Within BEEF-vdW on rev-vdW-DF2 geometries, an ordered monolayer of the carboxylic acid C5H10O2 (R-COOH → RCOO* + H*, R = butyl, H* on a surface anion) on uncoated hexagonal La2O3 (0001) (4.99 molecules per nm², 2 per cell) (remark: not checked against measurements; includes a rearrangement of the surface) is found to have a monolayer formation energy per molecule from the uncoated substrate and the vapor (negative values favorable) of -1.53 eV.
The etch step (*Ge)(*GeH)(*Si)Si(OH) + H2O(g) + H2O(g) → (*Ge)(*Si)Si(OH)2 + *GeH2 + H2O(g) (H2O breaking the Si-Ge dimer bond, with a second H2O as the proton's relay) on H/Si0.5Ge0.5(100)-(2×1) at a coverage of one H on each dimer atom (at the Si that starts bonded to O at 1.66, Si at 2.36, Ge at 2.40 and Ge at 2.46 Å, whose 2.46 Å bond breaks, 1.22 nm² cell) was studied in transition-state theory on HSE06-D3(BJ)//r²SCAN+rVV10 (remark: r2SCAN+rVV10 missed its lab check on barriers; one random arrangement of the alloy; the saddle may be that of another motion), where its log10 of the forward rate constant (s⁻¹) at 25 °C, starting from the adsorbed reactant equals -4.9, its log10 of the forward rate constant (s⁻¹) at 250 °C, starting from the adsorbed reactant equals 2.0 and its log10 of the forward rate constant (s⁻¹) at 600 °C, starting from the adsorbed reactant equals 5.6.
CHCHCCHCCH(ads) → CHCCHCCH(ads) + CH(ads) on Ir(100) was studied in rev-vdW-DF2 (remark: not checked against measurements), where its energy change of the surface reaction, each species adsorbed on its own equals -0.13 eV.
Ta randomly substituted for Rh in Rh (Fm-3m) (5.8 per 100 lattice sites) was studied in r²SCAN on PBEsol geometries, where its Fermi-level DOS per atom equals 1.1 states/(eV atom).
A P-on-In antisite defect neighboring C at the P position in InP (charge 0, spin 1/2, about Cs symmetry, nucleus: P with 3 In at 2.56 to 2.58 Å and 1 P at 2.60 Å, with the most spin) was studied in r²SCAN on HSE06 geometries, where its local spin population from Voronoi analysis equals 0.248 electrons.
An O atom (in C7H5CoO2; bonded to C, and to Hf of the surface) of reacted CoCp(CO)2 (turned into C7H7CoNO2 (with NH2 from the slab, on Hf)) on aminated monoclinic HfO2(001), with 3.8 bridging NH2 and 3.8 bridging OH per nm² (coverage 0.95 per nm²) was studied in PBEsol ΔSCF on r²SCAN+rVV10 geometries (remark: not checked against measurements; the surface is metastable, as it has a lower form; other products may be lower), where its core-level O 1s binding-energy shift (relative to O bonded to C in gaseous CoCp(CO)2) equals -1.98 eV.
Al on Si's site in ZrSiO4 (I41/amd) (charge +1, spin 1, about C2 symmetry, nucleus: Zr with 8 O at 2.06 to 2.30 Å, 2.22 Å from the atom with the most spin, mean of 2 alike) was studied in r²SCAN on HSE06 geometries (remark: a lower, rearranged state exists), where its local spin population from Voronoi analysis equals -0.012 electrons.
Within PBEsol on HSE06 geometries, a Cr interstitial neighboring substitutional Au in Si (charge -1, spin 2, about Cs symmetry, nucleus: Cr with 9 Si at 2.48 to 2.80 Å and 1 Au at 2.59 Å, part of the defect and with the most spin) (remark: not a gapped ground state in this method; sensitive to the k-mesh) is found to have a local spin population from Voronoi analysis of 2.670 electrons.
The band of the wag of CH2 bonded to C and N (mixed with the umbrella of CH3 bonded to C; twist of CH2 bonded to C and N; one mode per cell) at the reacting site after the step O-H* + (O)2Hf(NEtMe)2* → (O)3Hf(NEtMe)* + HNEtMe (earlier: Hf(NEtMe)4 binds at O-H and loses NEtMe as HNEtMe, then the grafted group loses NEtMe as HNEtMe to another O-H) on amorphous SiO2 surface model (OH coverage = 4.1 nm⁻²) (1.5 nm² cell) was studied in PBEsol (remark: such values missed their lab check in r2SCAN+rVV10; one small patch, and a learned potential made the glass; the product may have lower forms), where its harmonic vibrational wavenumber ν̃ equals 1318 cm⁻¹.
Within r2SCAN, an In atom (bonded to 6 O; 2.70 Å from the defect) at interstitial H (charge +1; as a hydroxyl; nearest metals In at 2.4 Å, Zn at 2.4 Å, In at 2.7 Å, Zn at 2.7 Å and In at 2.7 Å) in amorphous indium zinc oxide with an atomic In:Zn ratio of 1:1 (remark: such values missed their lab check, which had only other elements; a learned potential made the glass) is found to have an indium-115 quadrupolar coupling C_Q of -133 MHz and an asymmetry ηQ of the quadrupole coupling tensor of 0.15.
Within rev-vdW-DF2, the elementary step Al(N(CH3)2)2* + RuF5* → Al(N(CH3)2)2F* + RuF4* on RuAl(110) with mixed Al/Ru termination (remark: this method puts whole depositions too far uphill) is found to have an energy change of the surface reaction, each species adsorbed on its own of -2.09 eV.
Within ωB97X-D3(BJ), the gas-phase ligand exchange SnCl2 + Si(CH3)3(N(CH3)2) → Sn(N(CH3)2)Cl + SiCl(CH3)3 is found to have a r_Sn–N (new bond in product 1) of 2.01 Å, a Sn–N Mayer bond order in the first product (new bond) of 1.04, a Hirshfeld partial charge on the Sn atom of the first product of 0.40 e, an interatomic distance R(Si-Cl) of the newly created bond in the second product of 2.08 Å, a Mayer bond order of the new Si-Cl bond in the second product of 1.09 and a Hirshfeld charge on Si in the second product of 0.39 e.
Vanadium at the Si position neighboring a C-on-Si antisite defect in 4H-SiC (4H polytype, charge +1, on the Si site with 4 C at 1.88 to 1.89 Å and the Si site with 4 C at 1.89 to 1.90 Å, atom: Si with 4 C at 1.87 to 1.92 Å, 3.0 Å from the defect) was studied in HSE06 ΔSCF on r²SCAN geometries (remark: such values missed their lab check; the frozen core may make Si's shifts 10 to 20% too large), where its Si 2p binding energy shift with respect to the corresponding site in the pristine bulk equals 0.49 eV and its Si 2p core-level binding energy shift relative to the average over Si sites in the perfect crystal equals 0.47 eV.
a short-circuited Ru(0001)/wurtzite Al0.67Sc0.33N(0001)/Ru(0001) capacitor (8 cation planes thick, ordered alloy with zigzag chains of the rarer cation, hcp Ru strained to fit the film, abrupt single-domain model, with 1 N added for each outermost cation at its top interface, polarized toward the top interface, at the interface that the polarization points away from) was studied in r²SCAN+rVV10 (remark: not checked against measurements), where its density of atomic contacts across the interface between film-side Sc and electrode-side Ru equals 13.3 per nm², its minimum distance between Sc in the film and Ru in the electrode equals 2.69 Å and its mean separation of film Sc and electrode Ru atoms in contact across the interface equals 3.12 Å.
An O atom (of a hydroxyl; neighbours Zn at 1.98 Å (which has 4 O), Zn at 2.12 Å (5 O), In at 2.21 Å (6 O); H at 1.026 Å; 1.03 Å from the defect) at interstitial H (charge +1; as a hydroxyl; nearest metals Zn at 2.5 Å, Zn at 2.5 Å, In at 2.7 Å, In at 2.7 Å and In at 2.8 Å) in amorphous indium zinc oxide with an atomic In:Zn ratio of 5:1 was studied in r²SCAN ΔSCF (remark: a learned potential made the glass; without the cell's charged background, about 0.2 eV higher per unit of positive charge), where its O 1s XPS binding energy shift vs. the mean over O atoms in the defect-free film equals 1.17 eV.
Within binary-encounter-Bethe (BEB) theory on G0W0 levels//ωB97X-D3(BJ), gaseous OsO2 (name: osmium dioxide) (remark: not checked against measurements) is found to have a peak electron-impact total ionization cross section (TICS) of 8.32 Å² and a position of the maximum in the electron ionisation cross-section of 86 eV.
the gas-phase protolysis Al(CH3)2Cl + (CH3)2NNH2 → Al(CH3N(CH3)NH)(CH3)Cl + CH4 was studied in ωB97X-D3(BJ), where its singlet TS entropy relative to isolated reactants (T = 298 K, p = 1 bar) equals -187.3 J/(mol K) and its ΔZPE‡ (singlet, relative to separated reactants) equals -4.9 kJ/mol.
Within r²SCAN+rVV10, the reaction O(g) → O(surface) on Ge(110) with a full H monolayer, one per outermost Ge, plus 8.8 adsorbed O per nm² (1.36 nm² cell) (remark: this method missed its lab check on metals) is found to have a mean energy of reaction for building up this coverage from zero of -5.58 eV.
cleavage of SiH2I2* into SiH2I* + I* on a CoSi2(111) slab terminated by Si and pre-covered by 6.3 CH2CHCH2 per nm² (1.12 nm² cell) was studied in harmonic transition-state theory on optB88-vdW//rev-vdW-DF2 (remark: the same calculation in rev-vdW-DF2 missed its lab check on clean surfaces' barriers; the surface itself rearranges; the layer rearranges into a higher form than its reference, and a lower one may exist; the search may have missed a lower arrangement of the layer; a lower path may have been missed; no saddle, and the path may rise further), where its lg(k_rev/s⁻¹) at 300 °C, site-normalised, unit coverages equals 9.7.
Within HSE06, Sb on Sn's site next to Zn on Sn's site in rutile SnO2 (P42/mnm) (in its lowest form at each charge) (remark: not checked against measurements) is found to have a variation in defect formation energy with Fermi level at the top of the valence band, charge state -1, isotropic volume change of -1.5% of -29 meV, a variation in defect formation energy with Fermi level at the top of the valence band, charge state -1, isotropic volume change of +1.5% of 20 meV, a change in defect formation energy at -2% biaxial strain in the (001) plane for charge state -1, with the Fermi level at the VBM of -30 meV, a change in defect formation energy at +2% biaxial strain in the (001) plane for charge state -1, with the Fermi level at the VBM of -18 meV, a strain-induced shift in formation energy for the lowest-energy defect orientation, uniaxial stress along [100], -1% strain, q = -1, EF = E_VBM of 1 meV and a strain-induced shift in formation energy for the lowest-energy defect orientation, uniaxial stress along [100], +1% strain, q = -1, EF = E_VBM of 3 meV.
Within LAK on r²SCAN geometries, an O atom (bonded to 1 In and 2 Ga; 2.83 Å from the defect) at interstitial H (charge -1; as a hydroxyl; nearest metals Ga at 2.5 Å, Ga at 2.5 Å, Ga at 2.6 Å, Ga at 2.6 Å and Ga at 2.9 Å) in amorphous indium gallium oxide with an atomic In:Ga ratio of 1:5 (remark: such values missed their lab check; a learned potential made the glass; metals trap two of the electrons, and in HSE06 such forms are almost never as stable as charge +1; includes a lasting rearrangement of the glass) is found to have an oxygen-17 quadrupolar coupling C_Q of 5.22 MHz.
Within r2SCAN, an H interstitial defect near the Si3N4–GaN(1-100) interface (3.4 Å into the amorphous Si3N4 from interface 2, bonded to 1 N at charge +1, bonded to 1 Si at charge -1) (remark: one site in one model; the H stays a proton, with its electrons on the stack's own atoms; not converged with the cell's size; the same calculation in HSE06 missed its lab check) is found to have a disproportionation energy U_eff for 2 D^q → D^(q+1) + D^(q−1), q = 0 of -3.77 eV.
Fe at the Y position in rhombohedral YOF was studied in HSE06 (remark: a charge may not be stable; the carriers may be the host's own; this method missed its lab check), where its highest stable charge q equals 3 e.
the reaction RhCl(CO)2* → Rh(CO)2* + Cl* on Si-terminated MnP-type RhSi(011) (axes b < a < c) precovered with 7.6 CH3 per nm² (1.58 nm² cell) was studied in r²SCAN+rVV10//rev-vdW-DF2 (remark: the same calculation in rev-vdW-DF2 missed its lab check on clean surfaces' barriers; the barrier may be too high, as the path starts above the reactants' lowest state; the layer rearranges into a higher form than its reference, and a lower one may exist; the search may have missed a lower arrangement of the layer), where its saddle-point energy with respect to the gaseous reactant equals -1.57 eV and its transition-state energy relative to that on the clean surface, both referenced to the gas phase equals 2.04 eV.
Within r²SCAN + T-matrix and Boltzmann transport, K on Si's site in beta-Si3N4 (P63/m) (charge -3, K relaxed off the site, like an interstitial beside a vacancy, no free-carrier scattering, 1e20 defects/cm³, averaged over directions) (remark: this method missed its lab check on dopants that give free carriers; the defect's scattering is probably a little low; this method makes the pure crystal's conductivity far too high; rough, as a distortion around the defect is nearly unstable) is found to have a phonon thermal conductivity kph at 300 K for a Casimir length of 20 nm of 15.2 W/(m K), a phonon thermal conductivity kph at 300 K for a Casimir length of 100 nm of 27.7 W/(m K) and a phonon thermal conductivity kph at 300 K for a Casimir length of 1000 nm of 48.0 W/(m K).
Within r²SCAN on r²SCAN+rVV10 geometries, a surface Al atom (bonded to 3 N, and to N of the adsorbate; 0.1 Å above the adsorbate-free surface's top heavy atom; one of 2 alike) beside intact adsorbed Hf(NEtMe)4 on clean (10-10) surface of AlN (coverage 0.59 per nm²) (remark: partly dissociated, with a bond stretched by over 18%; at best metastable, as a reacted form is lower) is found to have a net Bader charge of the aluminum atom in the ground state of 2.39 e, a Bader charge of Al with the core hole (hole charge included) of 2.67 e and a spread of the Al 2p3/2 initial-state shifts across like atoms (highest minus lowest) of 0.19 eV.
An H atom (of a hydroxyl; nearest O at 0.988 and 1.89 Å; its O has Ga at 1.88 Å (which has 4 O), In at 2.15 Å (6 O)) at interstitial H (charge +1; as a hydroxyl; nearest metals Ga at 2.4 Å, In at 2.5 Å, Ga at 2.5 Å, Ga at 2.8 Å and Ga at 3.0 Å) in amorphous oxide with a metal composition of In:Ga:Zn = 2:3:1 was studied in r2SCAN (remark: such values missed their lab check, which had only other elements; a learned potential made the glass; includes a lasting rearrangement of the glass), where its C_Q (e²qQ/h) of ²H equals 0.223 MHz and its asymmetry ηQ of the quadrupole coupling tensor equals 0.06.
An O atom (bonded to 2 Ga and 1 Zn; 3.06 Å from the defect) at interstitial H (charge -1; as a hydroxyl; nearest metals Ga at 2.5 Å, Zn at 2.5 Å, Ga at 2.5 Å, Ga at 2.7 Å and Ga at 2.8 Å) in amorphous gallium zinc oxide with an atomic Ga:Zn ratio of 2:1 was studied in r2SCAN (remark: such values missed their lab check; a learned potential made the glass; metals trap two of the electrons), where its oxygen-17 quadrupolar coupling C_Q equals 5.34 MHz and its asymmetry ηQ of the quadrupole coupling tensor equals 0.55.
Within DD-PBE0, interstitial oxygen in amorphous indium gallium zinc oxide (In:Ga:Zn = 2:1:3) (at a site where it rests at charge 0 as a peroxide ion, with O bonded to Zn at 1.98 Å, Zn at 2.06 Å, Zn at 2.07 Å, and O bonded to Zn at 1.92 Å, In at 2.20 Å) (remark: a learned potential made the glass; not checked against measurements, and a related check on crystals missed; a single hole may be bound too weakly; one site in one model) is found to have an effective electron–electron correlation energy U of -0.79 eV.
Within HSE06, a regular Ge-Si bond near the interface of SiO2 on Ge(001) (0.2 Å into the amorphous SiO2 from interface 2, at a site bonded to 2 Ge + 1 O + 1 Si) (remark: one site in one model) is found to have a total spin moment in charge state 0 of 0.00 μB and a shortest distance across the site, Ge-Si (charge state 0) of 2.38 Å.
Within transition-state theory on r²SCAN+rVV10, the reaction O-H* + SiMe3(NHSiMe3) → O-SiMe3* + SiMe3(NH2) (first ligand exchange) on a-InGaZnO4 surface with an areal OH density of 6.9 × 10¹⁴ cm⁻² (1.16 nm² cell) (remark: this method missed its lab check on barriers; one patch of a glass that a learned potential made) is found to have a log_10 k(100 °C) for barrier crossing by the adsorbed reactant (k in s⁻¹) of -4.0, a log_10 k(200 °C) for barrier crossing by the adsorbed reactant (k in s⁻¹) of -0.6, a log_10 k(300 °C) for barrier crossing by the adsorbed reactant (k in s⁻¹) of 1.5 and a log_10 k(400 °C) for barrier crossing by the adsorbed reactant (k in s⁻¹) of 3.0.
A C atom (bonded to H, O and 2 C) of intact adsorbed iPrOH on clean (111) surface of Cu2O (coverage 0.81 per nm²) was studied in r²SCAN ΔSCF on r²SCAN+rVV10 geometries (remark: not checked against measurements; another termination may be more stable; the surface is metastable, as it has a lower form; includes a rearrangement of the slab; less sure, as electrons probably drifted into a level that the hole pulls down), where its C 1s ΔBE relative to C bonded to H, O and 2 C in gaseous isopropyl alcohol equals -0.01 eV and its final-state (screening) part of the C 1s shift (relative to C bonded to H, O and 2 C in gaseous iPrOH) equals -1.63 eV.